{"formula": "Tl3YF6", "sg": "P21/c", "xc": "hybrid DFT (HSE06)", "calculated E_gap [eV]": 5.06}
{"formula": "N28 Si13 Ti1 W7", "sg": "#146", "xc": "hybrid DFT (HSE06)", "calculated E_gap [eV]": 2.35}
{"formula": "W3Mo22S47", "sg": "P31m", "xc": "hybrid DFT (HSE06)", "calculated E_gap [eV]": 1.15}
{"formula": "Co1 Ni2", "sg": "#164", "xc": "OFR2", "calculated E_gap [eV]": 0.00}
{"formula": "Co1 O4 S1", "sg": "#63", "xc": "r2SCAN+U", "calculated E_gap [eV]": 3.64}
{"formula": "Ac1 F5 K2", "sg": "#63", "xc": "hybrid DFT (HSE06)", "calculated E_gap [eV]": 8.02}
{"formula": "Ac1 As1", "sg": "#225", "xc": "hybrid DFT (HSE06)", "calculated E_gap [eV]": 0.42}
{"formula": "CaMgTe2", "sg": "I-42d", "xc": "hybrid DFT (HSE06)", "calculated E_gap [eV]": 3.53}
{"formula": "Ba1 La1 Se2", "sg": "#166", "xc": "DFT (r2SCAN)", "calculated E_gap [eV]": 0.00}
{"formula": "V2O5", "sg": "C2/m", "xc": "hybrid DFT (HSE06)", "calculated E_gap [eV]": 3.54, "expt.": "V2O5 (Pmmn): band gap = 2.23 eV"}
{"formula": "K15AgN16O16F32", "sg": "Cm", "xc": "r2SCANh", "calculated E_gap [eV]": 2.96}
{"formula": "Cu1 Mo1 O8 Te1 V1", "sg": "#14", "xc": "hybrid DFT (HSE06)", "calculated E_gap [eV]": 2.40}